Formula, Case, Functional, Ir-Cl distance (new bond in the first product) [Å], Ir-Cl Mayer bond order (new bond in the first product), Hirshfeld charge on the Ir in the first product [e], Al-C distance (new bond in the second product) [Å], Al-C Mayer bond order (new bond in the second product), Hirshfeld charge on the Al in the second product [e]
gas-phase ligand exchange Ir(cod)Cp + AlCl3 → Ir(cod)Cl + AlCpCl2, "cod: 1,5-cyclooctadiene", ωB97X-D3(BJ), 2.29, 0.84, 0.24, 2.19, 2.18, 0.46